PBEsol run on gamma′-AlCu₃, gallium replacing copper (site 1 of 2), site fraction 1/24 finished: density of states within about 0.4 eV of the Fermi energy = 0.299 states/eV per atom